Simulation summary

HSE06 hybrid DFT run on CuAgSiSSe2 [P21] finished: calculated band gap = 1.94 eV
BLYP run on (110) tetragonal Hf₅Mn₄Ga surface [P4/mmm, No. 123], 4.5 Å film finished: work function = 3.27 eV
r2SCAN meta-GGA run on orthorhombic V₃GaN [Cmcm, No. 63], neutral missing N atom (Va_N), 30-atom cell, from the pure elements finished: formation energy = 3.46 eV
HSE06 hybrid DFT run on (11-20) trigonal RaCoO₆At surface [P312, No. 149], 5.2 Å film finished: surface energy = 0.69 J/m²
WC run on (100) orthorhombic NaCaClBr₂ surface [Cmcm, No. 63], 4.1 Å film (remark: doubtful: it includes the strain energy of another functional's geometry) finished: surface energy = 0.27 J/m²
r²SCAN+rVV10 run on Mn2GeBr6 [C2/m], Fe substituting for Mn, 1 in 8 finished: net spin moment of the cell = 39 μB, largest spin moment on one atom = 4.606 μB
r2SCAN meta-GGA run on monoclinic Cd₂Hg₂S₃Se [Pm, No. 6], substitutional I impurity at the Se site (I_Se), 1 in 4 (remark: doubtful) finished: substitution energy = 0.40 eV
PET-OMat-S (machine-learned potential) run on (110) tetragonal Sc₅IrNi₄ surface [P4/mmm, No. 123], 4.4 Å film finished: surface energy = 1.21 J/m²
r2SCAN meta-GGA run on cubic SrCaPtAu [F-43m, No. 216] finished: formation energy = -0.83 eV per atom
HSE06 hybrid DFT run on FrCrSe2 [R3m], P substituting for Se (site 1 of 2), 1 in 14 (remark: doubtful) finished: calculated widest gap near the Fermi level = 0.808 eV
PET-OMat-S (machine-learned potential) run on (100) orthorhombic GaAlSb₂ surface [Pmn2₁, No. 31], 17.3 Å film finished: surface energy = 0.44 J/m²
PET-MAD-S 1.6 (machine-learned potential) run on orthorhombic Y₈P₄TeSe₃ [Imm2, No. 44] finished: bulk modulus = 67 GPa